Computed values

At the BLYP level, Pt incorporated on the Ir sublattice in IrAl3 (space group P4_2/mnm) (1/8 substitution) (remark: doubtful: it includes the strain energy of another functional's geometry) shows a ΔE_sub of 0.68 eV.
According to PBEsol, Bi incorporated on the Ti sublattice in L12 TiRh3 (1/8 substitution) (remark: doubtful) has a ΔE_sub of 2.74 eV.
At the rev-vdW-DF2 level, Sc substituting for Zr in Mg3ZrCu4 (space group R-3m) (1 in 4) (remark: doubtful: it includes the strain energy of another functional's geometry) shows a ΔE_sub of -0.33 eV.
At the PET-OMat-S (machine-learned potential) level, Cd incorporated on the In sublattice in L21 HfAu2In (1/8 substitution) shows a ΔE_sub of -0.15 eV.